Computed values

r2SCAN+rVV10 run on Cu₂TeCl (I4̄2d, tetragonal), (112) slab finished: specific surface energy = 0.15 J/m^2
DFT-r2SCAN run on MnNi₃Ge₂ (P6₃/mmc, hexagonal), (101̄3) slab finished: specific surface energy = 1.38 J/m^2
r2SCAN+rVV10 run on BaSiS₃ (P2₁/c, monoclinic), (101̄) slab (remark: perhaps lowered by a distortion) finished: specific surface energy = 0.51 J/m^2
DFT-r2SCAN run on bismuth pyrotitanate (Fd3̄m, cubic), (210) slab (remark: perhaps lowered by a distortion) finished: specific surface energy = 0.75 J/m^2
DFT-r2SCAN run on cubic spinel zinc gallate, (110) slab finished: specific surface energy = 1.65 J/m^2
DFT-r2SCAN run on Ca₃Hg₂ (P4/mbm, tetragonal), (111) slab finished: specific surface energy = 0.67 J/m^2
DFT-PBEsol run on bismuth copper oxytelluride (P4/nmm, tetragonal), (201) slab finished: specific surface energy = 0.44 J/m^2
DFT-r2SCAN run on La₃GaO₆ (Cmc2₁, orthorhombic), (110) slab finished: specific surface energy = 0.87 J/m^2
DFT-r2SCAN run on Rb₂HfTe₃O₁₂ (R3̄m, rhombohedral), (011̄2) slab finished: specific surface energy = 1.05 J/m^2
DFT-r2SCAN run on Y₃Cu₄Si₄ (Immm, orthorhombic), (011) slab finished: specific surface energy = 1.56 J/m^2
DFT-r2SCAN run on MgZrO3 (R3c), (11-20) surface finished: specific surface energy = 1.67 J/m^2
DFT-r2SCAN run on MoPt2-type VPt₂ (Immm, orthorhombic), (001) slab finished: specific surface energy = 2.19 J/m^2
DFT-r2SCAN run on ordered Mg₀.₅Hg₀.₅Se (I4̄2d, tetragonal), (100) slab finished: specific surface energy = 0.38 J/m^2
DFT-r2SCAN run on GaGeO3 (P21/c), (110) surface (remark: perhaps lowered by a distortion) finished: specific surface energy = 0.53 J/m^2
DFT-r2SCAN run on ordered ZnSe₀.₂₅S₀.₇₅ (P4̄3m, cubic), (331) slab finished: specific surface energy = 0.68 J/m^2
DFT-r2SCAN run on vanadium (Im3̄m, cubic), (310) slab finished: specific surface energy = 2.69 J/m^2; vs expt.: V (bcc, Im-3m): mean surface energy 2.5 J/m²